Calculations on an Ga2Al-coordinated Se replacing an N dangling-bond atom near the Si₃N₄/Al₀.₂₅Ga₀.₇₅N interface on the polar faces of Al₀.₂₅Ga₀.₇₅N (at a depth of 1.1 Å in Al₀.₂₅Ga₀.₇₅N, measured from interface 2 between its N face (0001̄) and Si₃N₄) with HISS (remark: one site in one model; a metastable level in HSE06; includes a wider rearrangement of the stack; the carrier is trapped on other atoms nearby; the same calculation in HSE06 missed its lab check) yield a defect transition level (0/-2) above E_V of Al₀.₂₅Ga₀.₇₅N of 4.59 eV.